Ta-Pd compound TaPd2 (Immm, no. 71), -2.25% strain applied along the [001] axis
functional: r2SCAN+SOC
D(E) averaged from about 0.2 eV below to about 0.2 eV above E_F: 0.564 states/eV per atom
mean carrier speed at the Fermi energy: 5.319 10⁵ m/s
strain-induced change in total energy: 6.378 meV atom⁻¹
uniaxial stress σ (positive in tension): -6.088 GPa

hafnium germanide HfGe (Fm-3m, no. 225)
functional: PBEsol+SOC
D(E) averaged from about 0.2 eV below to about 0.2 eV above E_F: 0.221 states/eV per atom
mean carrier speed at the Fermi energy: 4.201 10⁵ m/s

La-Sc-Ga compound LaSc2Ga3 (P4/mmm, no. 123), ε_biax = +1.6% in the (001) plane, all other strains zero
functional: WC
D(E) averaged from about 0.2 eV below to about 0.2 eV above E_F: 0.545 states/eV per atom

Ti-Ni-Al compound TiNiAl4 (Amm2, no. 38)
functional: GGA-PBEsol
D(E) averaged from about 0.2 eV below to about 0.2 eV above E_F: 0.556 states/eV per atom
modulus of rigidity (Hill average): 67.93 GPa
polycrystalline Young's modulus (Hill): 171.6 GPa
unscreened plasma energy averaged over polarisation directions: 3.948 eV
⟨ρλ⟩ (orientational average): 13.93 10⁻¹⁶ Ω m²
Poisson's ratio ν_H in the Hill approximation: 0.263

zirconium hafnium nickel silicide ZrHfNiSi3 (Amm2, no. 38), lattice parameters set to ZrTiNiSi3 values
functional: DFT-LDA
D(E) averaged from about 0.2 eV below to about 0.2 eV above E_F: 0.591 states/eV per atom

Li-Y-Sn compound LiYSn2 (I4/mmm, no. 139)
functional: GGA-PBEsol
D(E) averaged from about 0.2 eV below to about 0.2 eV above E_F: 0.365 states/eV per atom
mean carrier speed at the Fermi energy: 5.716 10⁵ m/s
modulus of rigidity (Hill average): 23.62 GPa
polycrystalline Young's modulus (Hill): 62.12 GPa
elastic tensor component C11: 81.41 GPa
elastic tensor component C12: 36.48 GPa

Zr-Ag-Ga compound ZrAgGa2 (P4/mmm, no. 123), ε_biax = +3% in the (001) plane, all other strains zero
functional: sX-LDA
D(E) averaged from about 0.2 eV below to about 0.2 eV above E_F: 0.309 states/eV per atom
mean carrier speed at the Fermi energy: 7.275 10⁵ m/s

LaYNiCu (Amm2)
functional: SCAN
D(E) averaged from about 0.2 eV below to about 0.2 eV above E_F: 0.789 states/eV per atom